DFT results

Crystal & Symmetry & Case & Theory & Wavenumber below which vibrational modes carry 50% of the heat current [1/cm] & Wavenumber below which vibrational modes carry 90% of the heat current [1/cm] \\
\hline
ScI3 (scandium triiodide) & R-3 & for T = 600 K & r2SCAN+rVV10 & 28 & 75 \\
Lu2ZrO5 & Cmcm & for T = 600 K & r2SCAN meta-GGA & 55 & 194 \\